Calculated properties

P2Te3 (P2/m, #10), without spin polarization | r2SCAN+rVV10 | density 5.27 g/cm³ | cohesive energy 2.84 eV/atom | states at Fermi level 0.266 per eV per atom
FeVB2O6 (R-3, #148) | r2SCAN+U | density 4.14 g/cm³ | energy above competing phases 0 meV/atom
SnCa2 (P-62m, #189) | r²SCAN | shear modulus 25 GPa | Young's modulus 60 GPa
Zr3O (11-20) (P63/mcm, #193) | r²SCAN | work function 3.58 eV
CuPt2NiGe4 (P2/m, #10) | r2SCAN+rVV10 | density 10.61 g/cm³ | cohesive energy 4.98 eV/atom | states at Fermi level 0.348 per eV per atom
Mg2HgCdTe4 (I-4), (110) surface | r2SCAN+rVV10 | surface energy 0.39 J/m²
Mo2MgO4 (Fd-3m, #227) | r2SCAN+U | gain of the lowest order found, collinear or not, over the try's own 0.0 meV per magnetic atom | gain of a non-collinear order with the crystal held 3.2 meV per magnetic atom | gain of a non-collinear order over the lowest collinear one 0.0 meV per magnetic atom | gain of a non-coplanar order over the lowest flat or collinear one 0.0 meV per magnetic atom | lead of the lowest order, collinear or not, over parallel spins 217 meV per magnetic atom | magnetisation with spins free to turn 0.00 T
Au2SnO4 (P2/m) | r2SCAN+rVV10 | energy of formation -0.77 eV per atom
Tc2Ti2Sr3BaO12 (P4/mmm, #123) | HSE | theoretical least direct gap 2.58 eV
ThB4C2 (I4/mmm), no spin | r²SCAN | density 8.15 g/cm³ | cohesive energy 6.76 eV/atom | states at Fermi level 0.107 per eV per atom
Y3SiN4F (P63mc), (0001) surface | r²SCAN (remark: may be polar) | surface energy 1.45 J/m²
Th2TcAuSnTe (R3m) | r²SCAN | density 10.51 g/cm³ | energy above competing phases 198 meV/atom | cohesive energy 5.13 eV/atom